vdW-DF-cx run on BaYCu2Ga2 in P-3m1 finished: calculated VBM–CBM gap = 0.00 eV
PET-OMat-S (machine-learned potential) run on trigonal La2N3 in P-3m1, no. 164 finished: formation enthalpy = -0.49 eV per atom
DFT (PBEsol) run on tetragonal ordered AlP0.25As0.25Sb0.5 in I-42m, no. 121 finished: formation enthalpy = -0.26 eV per atom
HSE06 hybrid DFT run on tetragonal HfAc2N2Te2 in I4/mmm, no. 139 finished: volume = 23.8 Å^3/atom
r2SCAN meta-GGA run on tetragonal Au2Pt9Cr in P4/mmm, no. 123 (remark: doubtful) finished: Hill-averaged shear modulus G_H = 61.97 GPa, Young's modulus E in the Hill approximation = 171.0 GPa, elastic stiffness constant C11 = 298.9 GPa, elastic stiffness constant C12 = 209.6 GPa, elastic stiffness constant C13 = 205.0 GPa, elastic stiffness constant C33 = 301.8 GPa
r2SCAN meta-GGA run on monoclinic Co4FeCr3 in P2/m, no. 10 finished: DOS near E_F (about ±0.4 eV) = 0.973 states/eV per atom, energy relative to the ordered Fmm2 structure = 5.374 meV per atom
vdW-DF-C09 run on Y2Au3Si in Pmm2 (remark: doubtful: it includes the strain energy of another functional's geometry) finished: formation enthalpy = -0.81 eV per atom
SevenNet-0 (machine-learned potential) run on hexagonal Hf2CSb in P6_3/mmc, no. 194 finished: Hill-averaged shear modulus G_H = 55.63 GPa, Young's modulus E in the Hill approximation = 145.0 GPa, elastic stiffness constant C11 = 199.8 GPa, elastic stiffness constant C12 = 84.37 GPa, elastic stiffness constant C13 = 91.30 GPa, elastic stiffness constant C33 = 171.2 GPa
DFT-LDA run on tetragonal GaZnMn2 in P4/mmm, no. 123 finished: total magnetic moment per atom = 1.24 μB/atom
r2SCAN meta-GGA run on Ca2ZnO3 in Immm (remark: doubtful) finished: harmonic mean of the directional hole effective masses = 1.185 m_0
SOGGA run on Li3NbS2Se2 in Cmm2, +1.6% biaxial strain in the (100) plane, other dimensions held finished: calculated VBM–CBM gap = 2.47 eV
r2SCAN meta-GGA run on Y3MoS6 in R-3 (remark: not the ground state; doubtful: a missing or small moment may come from starting with too little spin, or none) finished: total magnetic moment per atom = 0.00 μB/atom
AM05 run on orthorhombic CuCo2Ca2 in Immm, no. 71, moments aligned ↑↑↓ finished: DOS near E_F (about ±0.4 eV) = 1.034 states/eV per atom, spin polarization near the Fermi level = -15.19 %, largest atomic spin magnetic moment = 1.071 Bohr magnetons, total energy relative to the calculation initialised with parallel magnetic moments = -6.050 meV per Co atom
r2SCAN meta-GGA run on cubic Fe3MnN4 in P-43m, no. 215 (remark: doubtful: two programs disagree under PBEsol) finished: formation enthalpy = -0.12 eV per atom
r2SCAN+SOC run on Na2ThSb2 in P-3m1, +1.5% shear strain between [1-100] and [11-20] (remark: doubtful) finished: harmonic mean of the directional hole effective masses = 0.390 m_0
HSE06+D3 run on Kr in Fm-3m, at 6 GPa finished: volume = 30.9 Å^3/atom